Simulation summary

r²SCAN+D3(BJ) predicts that Se_{Sn}× in a sheet of Pd5SnSe2 (32-atom cell, from the pure elements) has an E_f of 2.5 eV.

r2SCAN gives H_{i}× in ZrAuZn2 (#216) (32-atom cell, from the pure elements) an E_f of 0.8 eV.

HSE06 predicts that Cd3Hg2SeS4 (#44) has a calculated bandgap of 1.2 eV.

PBEsol predicts that Mg2Zn3S4O (#5) has a hole eff. mass (directional harmonic avg.) of 0.518 m₀, an isotropic shear modulus μ (Hill approximation) of 28.21 GPa, a VRH Young's modulus of 75.55 GPa, a highest zone-center phonon frequency of the computed cell of 504.4 cm-1, a formation energy referenced to the C2 phases of Mg2Zn3O5 and Mg2Zn3S5 of 14.02 meV/atom and a Poisson's ratio from the Hill-averaged bulk and shear moduli of 0.339.

HISS gives a (010) thin film of MnIr5 (about 11 Å thick, with Pt for the outermost Ir) an electronic DOS in a window of about ±0.2 eV centered on the Fermi energy of 0.442 states/eV per atom, a spin polarisation of the electronic states near the Fermi level of 7.43 % and a maximum atom-resolved spin moment of 4.216 Bohr magnetons.

r²SCAN+SOC predicts that Hf substituting for Zr in ZrIr3B4 (P63/m) (25% Hf) has an electronic DOS in a window of about ±0.4 eV centered on the Fermi energy of 0.274 states/eV per atom.

r2SCAN gives the (100) surface plane of NaCaClBr2 (#63) (8.2 Å film) an E_vac − E_VBM of 6.5 eV.

HISS gives a (110) thin film of Cs2Ga2As2O (about 8 Å thick (on the ordered crystal's own axes), with Tl for the outermost Cs) a calculated minimum direct energy gap of 2.288 eV.

r2SCAN gives Mn_{Sc} in hexagonal delafossite ScCuO2 (1 in 8) (remark: doubtful: two programs disagree under PBEsol) a substitution energy E_sub of 4.8 eV.

rMS-RPBEl predicts that ordered ZrTe2.5S0.5 (#6) has a calculated bandgap of 0.0 eV.

PBEsol+DMFT gives Mn2VSi (F-43m) a maximum dynamically screened moment of a d shell in the paramagnetic state of 1.606 Bohr magnetons, a highest instantaneous on-site magnetic moment of the d electrons of 2.384 Bohr magnetons and a mass enhancement factor of 2.840.

PBEsol predicts that K_{Sr}× (site 2 of 2) in KSr2InBr6 (#146) (30-atom cell) has a net magnetic moment of the simulation cell (spin only) of 1 Bohr magnetons and a maximum atom-resolved spin moment of 0.332 Bohr magnetons.

mTASK predicts that CdI2-type cobalt(II) bromide has a maximum atom-resolved spin moment of 2.732 Bohr magnetons. Experimentally, it has an ordered moment of 2.8 μB (hexagonal, for Co, neutron diffraction).

r2SCAN predicts that ScPd7Ga2 (#139) has an electronic DOS in a window of about ±0.2 eV centered on the Fermi energy of 0.168 states/eV per atom.

HSE06 predicts that Si_{Sn} in SrSnO3 (strontium stannate) (#74) (12.5% Si) has a lattice constant a of 5.650 Å, a cell length b of 7.952 Å, a c of 5.687 Å, an average distance from the dopant site to its 6 nearest neighbors of 1.855 Å and a ΔV/V (per-atom volumes) of -3.197 %.

r2SCAN predicts that Zr3Ti4N7 (#166) has a lattice constant a of 3.108 Å and a c of 53.18 Å.

r2SCAN gives the (100) surface plane of Nb2CN (#44) (7.4 Å film) an E_surf of 2.9 J/m^2.

r2SCAN predicts that MgHg3Se2Te2 (#25) has a lattice constant a of 4.506 Å, a cell length b of 4.513 Å and a c of 12.49 Å.

HSE12s gives SrAgAl6 (#123) an electronic DOS in a window of about ±0.4 eV centered on the Fermi energy of 0.253 states/eV per atom.

PBEsol gives Sb_{Se} in a sheet of CdPSe2S (1 in 12) a calculated max. energy gap near EF of 1.039 eV and a calculated energy of the lowest unoccupied state relative to the highest occupied state of 0.000 eV.

PET-OMat-S (machine-learned potential) predicts that a neutral Ti vacancy in TiNb4C4 (I4/m) (36-atom cell, from the pure elements) has an E_f of 3.7 eV.

r2SCAN predicts that a neutral S-on-Sb antisite (site 3 of 4) in a sheet of Sb4STe5 (20-atom cell, from the pure elements) has an E_f of 1.2 eV.

LDA gives Ga_{Cd} (next to 1 Se and 3 Te) in Cd3ZnSeTe3 (#25) (1 in 12) (remark: doubtful) a net magnetic moment of the simulation cell (spin only) of 0.472 Bohr magnetons and a maximum atom-resolved spin moment of 0.099 Bohr magnetons.

HSE06 predicts that a (100) thin film of Ta8Pd (about 10 Å thick) has a vacuum work function of 3.8 eV.